Q: What does HSE06 hybrid DFT give for the point defect Hf$_{\mathrm{Ta}}$ (q = 0) in Hf$_2$TiTaN (space group P4/mmm) (30-atom host supercell)?
A: The electronic DOS in a window of about ±0.4 eV centered on the Fermi energy is 0.508 states/eV per atom.

Q: What does r2SCAN meta-GGA give for CsKAl2Te4 (space group C2) (remark: doubtful: the cell and its end members may not have kept one structure)?
A: The E$_{mix}$ (ref. CsAlTe$_2$ and KAlTe$_2$, both C2/c) is 13.89 meV/atom.

Q: What does GGA-PBEsol give for RbKNaReO$_4$ (space group I-4) (remark: doubtful)?
A: The harmonic average of the effective mass of holes over crystal directions is 5.883 m_0.

Task: estimate the OFR2 result for TaNb$_5$Te$_8$ (space group Pm) (remark: doubtful: it includes the strain energy of another functional's geometry).
Answer: formation energy from the elements -0.5 eV atom⁻¹